First-principles data

SrSiAs2O8 (space group C2/m) | DFT (r2SCAN) | mean Bader charge (Sr) 1.72 e | mean Bader charge (Si) 3.36 e | mean Bader charge (As) 2.87 e | mean Bader charge (O) -1.35 e
K6Po2O (space group P-3m1) | r2SCAN+rVV10 | mean Bader charge (K) 0.75 e | mean Bader charge (Po) -1.50 e | mean Bader charge (O) -1.51 e
Al2U3Si3 (space group I4cm) | DFT (r2SCAN) | mean Bader charge (U) 1.19 e | mean Bader charge (Al) 0.72 e | mean Bader charge (Si) -1.67 e
Hf4GeSe5 (space group C2/m) | DFT (r2SCAN) | mean Bader charge (Hf) 1.88 e | mean Bader charge (Ge) -1.86 e | mean Bader charge (Se) -1.13 e
BaK2SbF (space group P4/mmm) | r2SCAN+rVV10 | mean Bader charge (K) 0.76 e | mean Bader charge (Ba) 1.35 e | mean Bader charge (Sb) -1.99 e | mean Bader charge (F) -0.87 e
Al4Zn3Sr2Ge (space group P-4m2) | DFT (r2SCAN) | mean Bader charge (Sr) 1.34 e | mean Bader charge (Zn) -1.23 e | mean Bader charge (Al) 0.67 e | mean Bader charge (Ge) -1.66 e
Ca2PdH6 (space group I4/mmm) | DFT (r2SCAN) | mean Bader charge (Ca) 1.49 e | mean Bader charge (Pd) -0.20 e | mean Bader charge (H) -0.46 e
CuRb5O2Te (space group P4/mmm) | r2SCAN+rVV10 | mean Bader charge (Rb) 0.77 e | mean Bader charge (Cu) 0.29 e | mean Bader charge (O) -1.33 e | mean Bader charge (Te) -1.48 e
IrNi2Co7 (space group C2/m) | DFT (r2SCAN) | mean Bader charge (Co) 0.14 e | mean Bader charge (Ni) -0.15 e | mean Bader charge (Ir) -0.66 e
ZnPtMn (space group P-62m) | DFT (r2SCAN) | mean Bader charge (Mn) 0.86 e | mean Bader charge (Pt) -1.18 e | mean Bader charge (Zn) 0.32 e
AuZr2C (space group Cmcm) | DFT (r2SCAN) | mean Bader charge (Zr) 1.72 e | mean Bader charge (Au) -1.26 e | mean Bader charge (C) -2.18 e
Sc6CoIn2 (space group P-62m) | DFT (r2SCAN) | mean Bader charge (Sc) 1.27 e | mean Bader charge (Co) -3.15 e | mean Bader charge (In) -2.23 e
AlRu5Sc4 (space group P4/mmm) | DFT (r2SCAN) | mean Bader charge (Sc) 1.48 e | mean Bader charge (Ru) -1.54 e | mean Bader charge (Al) 1.79 e
Ag5Pd6Nb (space group Cmmm) | DFT (r2SCAN) | mean Bader charge (Nb) 1.53 e | mean Bader charge (Pd) -0.29 e | mean Bader charge (Ag) 0.04 e
C5H4INO (space group P2_1/c) | r2SCAN+rVV10 | mean Bader charge (C) 0.31 e | mean Bader charge (H) 0.21 e | mean Bader charge (O) -1.21 e | mean Bader charge (N) -1.35 e | mean Bader charge (I) 0.14 e
OsLu2B6 (space group Pbam) | DFT (r2SCAN) | mean Bader charge (Lu) 1.71 e | mean Bader charge (Os) -0.16 e | mean Bader charge (B) -0.55 e